DFT results

ordered MgSe0.5Te0.5 [P3m1] by hybrid DFT (HSE06) -> theoretical band gap Eg 2.65 eV
CoSnTi4 [P4/mcc], (101)-oriented surface, 8.0 Å film by r²SCAN+rVV10 -> density of states N(E) averaged over approximately EF ± 0.2 eV 1.116 states/eV per atom
CsRbAg6Se4 [Cm] by PET-OMat-S (machine-learned potential) -> aggregate shear-wave velocity VS 1.301 km s⁻¹, Debye temperature ΘD from the average sound velocity 145.4 K
Hg2MgTe3 [Imm2], (100)-oriented surface, 9.2 Å film by hybrid DFT (HSE06) -> theoretical lowest direct band-gap energy E_dir 1.838 eV
A15 SnTa3, Sn-site Sb, 1 in 16 by DFT-PBEsol -> energy of substitution -0.26 eV
Cd2Mg2S3Te [P3m1], Te-site P, 1 in 4 by hybrid DFT (HSE06) -> energy of substitution 1.36 eV
AlAs8Ga3In6P2 [C2] by DFT-PBEsol -> enthalpy of mixing ΔH_mix from the Imm2 end members In3Al2PAs4 and In3Ga2PAs4 2.293 meV per atom
BiCuS2 [Fdd2], (100)-oriented surface, 7.6 Å film by vdW-DF3-opt1 (remark: doubtful: it includes the strain energy of another functional's geometry) -> surface energy γ 0.34 J/m2
Mg3Sr4Zn2 [C2/m], (110)-oriented surface, 17.0 Å film by r²SCAN+rVV10 -> density of states N(E) averaged over approximately EF ± 0.2 eV 0.809 states/eV per atom
TlAuI6 [C2/m], (100) surface, 14.7 Å film by MACE-MPA-0 (machine-learned potential) -> surface energy γ 0.15 J/m2
CsRbNa2SeS [Imm2] by DFT (LDA) -> directionally averaged hole effective mass (harmonic mean) 1.148 m_0
Hf2SSe3 [P21/m], sheet, 2 layers by rVV10 (remark: doubtful) -> electron effective mass 0.39 m_0
Hg2S4Si [I-4], neutral S-on-Hg antisite (site 2 of 2), 35-atom cell, from the pure elements by hybrid DFT (HSE06) (remark: doubtful: it includes the strain energy of another functional's geometry) -> E_form 2.11 eV
CePdSb [P6_3/mmc] by DFT-PBEsol -> aggregate shear-wave velocity VS 1.935 km s⁻¹, Debye temperature ΘD from the average sound velocity 226.1 K
ZrNi3Si2 [P6/mmm], Mo substituting for Zr, 1 in 6 by DFT (r2SCAN) -> unit cell dimension a 4.933 Å, unit-cell edge length c 3.621 Å, average distance from the impurity site to the 18 nearest atoms 2.958 Å, relative change in mean atomic volume -1.355 %
ScTiCo2 [Fm-3m], (110) surface, 8.5 Å film by DFT (LDA) -> magnetization M 0.00 Bohr magnetons per atom